Within HSE06, Au2 Hg1 S2 Se2 Si1 (Fmm2, No. 42) is found to have an atomic volume of 23.7 Å^3/atom.
V1 W1 (Amm2, No. 38) was studied in PBEsol, where its atomic volume equals 14.3 Å^3/atom.
Be1 Cd1 Se1 Te1 (Pmm2, No. 25) was studied in SG4, where its ω_max(Γ) of the simulation cell equals 468.8 cm⁻¹ and its mixing enthalpy with respect to P-4m2 Be2SeTe and P-4m2 Cd2SeTe equals 61.09 meV per atom.
Within PBEsol, B1 C1 Cs1 (P63/mmc, No. 194) (remark: doubtful) is found to have a real part of the complex refractive index at 589 nm of 2.979 and a real part of the complex refractive index at 193 nm of 2.454.
Within r²SCAN-L, Cu2 Pb1 Se2 Te1 (Imm2, No. 44) (remark: doubtful: it includes the strain energy of another functional's geometry) is found to have an E_f of -0.21 eV atom⁻¹.
Co3ZnC (Pm-3m) was studied in LDA (VWN), where its N(E) within ~0.2 eV of EF equals 0.923 states/eV per atom, its electron spin polarization in an energy window around EF equals -40.62 % and its maximum atom-resolved spin moment equals 0.327 μ_B.
Within MACE-MPA-0 (machine-learned potential), Sn5 Sr1 (P6/mmm, No. 191) is found to have a bulk modulus B0 of 37 GPa.
Within HSE12s, Ba1 Ni3 Zn2 (P6/mmm, No. 191) is found to have an atomic volume of 16.5 Å^3/atom.
CsZnBiF6 (P312) (-1% biaxial strain in the (10-10) plane) was studied in PBEsol, where its computed VBM–CBM gap equals 4.48 eV.
Within r²SCAN, Mg3ZnSeTe3 (Cm) (+1.5% biaxial strain in the (100) plane) is found to have an E_strain of 3.336 meV per atom and an average of the two in-plane principal stresses (tension taken as positive) of 1.144 GPa.
Within r²SCAN, Ag3 Ba1 Y1 Zn1 (Cc, No. 9) is found to have an atomic volume of 25.1 Å^3/atom.
HfZrN2 (Pmma) was studied in PBEsol, where its bulk modulus B0 equals 272 GPa.